Computed values

formula & system & functional & remark & result \\
\hline
distorted cubic TaN(100) without adsorbates & surface Ta atom (bonded to 5 N, and to N of the adsorbate; 0.7 Å below the adsorbate-free surface's top heavy atom) beside intact adsorbed trisilylamine, adsorption density 0.65 nm⁻² & RPBE ΔSCF on r2SCAN+rVV10 geometries & its lab check passed, but had no case like this; the thin slab distorts; the surface is metastable, as it has a lower form; the slab is probably too thin, so it may be 0.4 eV off; its calibration, in a metal, may not carry over; at best metastable, as a reacted form is lower; a bond of the surface opens & Ta 4f7/2 binding energy (referenced to the Fermi level, calibrated to one measured line) 23.65 eV \\
fluorinated m-HfO$_2$($\bar{1}$11) at a coverage of 18.3 F atoms nm⁻² & Ta atom (bonded to 5 N) of intact adsorbed Ta(NMe2)5, adsorption density 0.76 nm⁻² & PBEsol ΔSCF on r2SCAN+rVV10 geometries & its lab check passed, but had no case like this; the surface is metastable, as it has a lower form; its calibration, in a metal, may not carry over; a bond of the surface opens; less sure for a transition metal in a compound & Ta 4f7/2 core-level binding energy (CLBE, from the surface's pre-adsorption vacuum level, aligned to one measured peak) 32.31 eV \\
adsorbate-free Ta (110) facet & surface Ta atom (bonded to 10 Ta, and to O of the adsorbate; 0.1 Å above the adsorbate-free surface's top heavy atom; one of 2 alike) beside the adsorbed product of the step OMe* → H2C=O* + H* (earlier: OMe is adsorbed alone), adsorption density 0.81 nm⁻² & r2SCAN ΔSCF on r2SCAN+rVV10 geometries & the product may have lower forms & Ta 4f7/2 binding energy (referenced to the Fermi level, calibrated to one measured line) 22.30 eV; Ta 4f7/2 core-level shift with respect to the substrate line 0.74 eV; Ta 4f7/2 XPS shift due to initial-state effects, measured from the substrate's own peak 0.79 eV; final-state term of ΔE$_B$(Ta 4f7/2) relative to the substrate peak -0.05 eV \\